hexagonal boron nitride, Pd interstitial defect by DD-RSH-CAM (remark: a lower state may be missing; this method missed its lab check on levels) → zero phonon line (electron capture at charge +1) 4.32 eV, relaxation energy (electron capture at charge +1) 0.57 eV, mean phonon energy (electron capture at charge +1) 103 meV, classical barrier to nonradiative capture (electron capture at charge +1) 6.17 eV, emission peak if radiative (electron capture at charge +1) 3.75 eV, emission width at 300 K (electron capture at charge +1) 0.58 eV
rutile magnesium fluoride (#136), P dopant on a Mg site by r²SCAN with HSE06 band edges → zero phonon line (hole capture at charge 0) 6.10 eV, relaxation energy (hole capture at charge 0) 2.84 eV, mean phonon energy (hole capture at charge 0) 42 meV, lower bound on the Huang Rhys factor (hole capture at charge 0) 68.4, classical barrier to nonradiative capture (hole capture at charge 0) 0.93 eV, emission width at 300 K (hole capture at charge 0) 0.99 eV
ScAl₇N₈ (#8), Cr dopant on an Al site, atomically ordered alloy, substitution at the 2a Wyckoff site, 4 neighbouring N atoms, average site–N distance 1.91 Å by DD-RSH-CAM (remark: this method missed its lab check on levels) → zero phonon line (electron capture at charge +1) 3.66 eV, relaxation energy (electron capture at charge +1) 1.02 eV, mean phonon energy (electron capture at charge +1) 93 meV, lower bound on the Huang Rhys factor (electron capture at charge +1) 11.1, classical barrier to nonradiative capture (electron capture at charge +1) 1.70 eV, emission peak if radiative (electron capture at charge +1) 2.64 eV
Si₂ON₂ (disilicon dinitride oxide) (#36), Ta dopant on a Si site by hybrid DFT (HSE06) (remark: this method missed its lab check on levels) → zero phonon line (hole capture at charge 0) 3.76 eV, relaxation energy (hole capture at charge 0) 0.96 eV, mean phonon energy (hole capture at charge 0) 99 meV, lower bound on the Huang Rhys factor (hole capture at charge 0) 9.7, classical barrier to nonradiative capture (hole capture at charge 0) 2.03 eV, emission peak if radiative (hole capture at charge 0) 2.80 eV